Computed values

crystal & symmetry & system & functional & remark & isotropic hf interaction constant a of ⁶⁹Ga [MHz] & ⁶⁹Ga anisotropic hyperfine parameter b (A∥ = a + 2b) [MHz] \\
\hline
zinc-blende gallium arsenide & - & O–Be defect pair (O_{As}–Be_{Ga}), charge -1, spin 1/2, about Cs symmetry, nucleus: Ga with 3 As at 2.46 Å, with the most spin & DD-PBE0 on HSE06 geometries & this charge is never the stable one; the isotropic part lacks core polarization & 1567 & 69.8 \\
alpha-gallium nitride & - & S–Ca defect pair (S_{N}–Ca_{Ga}), charge +1, spin 1/2, about Cs symmetry, nucleus: Ga with 4 N at 1.93 to 1.95 Å, 4.64 Å from the atom with the most spin, mean of 2 alike & DD-PBE0 on HSE06 geometries & the isotropic part lacks core polarization & -7.01 & 3.33 \\
zinc-blende SiGe & F-43m & Ga on Si's site next to a vacancy of Si, an ordered alloy, charge 0, spin 1/2, about C1 symmetry, nucleus: Ga with 4 Ge at 2.42 to 2.56 Å, part of the defect, 4.38 Å from the atom with the most spin & DD-PBE0 on HSE06 geometries & rough, as it's sensitive to the k-mesh; the isotropic part lacks core polarization & -7.79 & 2.42 \\
beta-gallium(III) oxide & C2/m & Li–Ca defect pair (Li_{Ga}–Ca_{Ga}), charge 0, spin 1/2, on the Ga site with 4 O at a mean 1.84 Å and the Ga site with 6 O at a mean 2.00 Å, about C1 symmetry, nucleus: Ga with 5 O at 1.87 to 2.04 Å, 3.95 Å from the atom with the most spin & DD-PBE0 on HSE06 geometries & the isotropic part lacks core polarization & -6.05 & 0.48 \\
IGZO & P2/m & Mg–Li defect pair (Mg_{Zn}–Li_{Zn}), Ga and Zn ordered in rows, charge 0, spin 1/2, about C1 symmetry, nucleus: Ga with 4 O at 1.84 to 1.88 Å, 2.65 Å from the atom with the most spin & r2SCAN on HSE06 geometries & the isotropic part lacks core polarization; in a test radical the isotropic part was over 25% off the all-electron value & -31.9 & -0.38 \\
zinc-blende gallium phosphide & F4̄3m & S–O defect pair (S_{P}–O_{P}), charge +1, spin 1/2, about Cs symmetry, nucleus: Ga with 2 P at 2.37 Å and 1 S at 2.46 Å, with the most spin & DD-PBE0 on HSE06 geometries & this charge is never the stable one; the isotropic part lacks core polarization & 2439 & 72.8 \\